Simulation summary

With hybrid DFT (HSE06), we obtain for Ni in an interstitial position in α-Al₂O₃ (space group R3̄c, No. 167) (charge state q = 0) an on-site force constant of Ni along the softest direction of 6.7 eV/Å², an intermediate principal on-site spring constant k_mid of nickel of 14.4 eV/Å² and an on-site force constant of Ni along the stiffest direction of 28.6 eV/Å².